DFT results

1. Al$_{2}$NiMn (P4/mmm, tetragonal): DFT-r2SCAN heat of formation -0.49 eV per atom
2. ThBaAsTe (R3m, rhombohedral): r2SCAN+rVV10 heat of formation -1.63 eV per atom